When Mn6NaZnN2 in P4/mmm is calculated with GGA-PBEsol, the DOS within ~0.2 eV of E_F is 0.823 states/eV per atom, the spin polarization near E_F is -25.25 % and the largest local spin magnetic moment μ_spin is 2.544 μB.
When BaNi₂Ge₂ in I4/mmm is calculated with GGA-PBE, the DOS within ~0.2 eV of E_F is 0.618 states/eV per atom.
When Au₂In₃Sb in R3m is calculated with r²SCAN+D3(BJ), the DOS within ~0.2 eV of E_F is 0.338 states/eV per atom.
When Au₃Ag₂Cu₂Al₂ in P3m1 (at 6 GPa) is calculated with r²SCAN+D3(BJ), the DOS within ~0.2 eV of E_F is 0.260 states/eV per atom.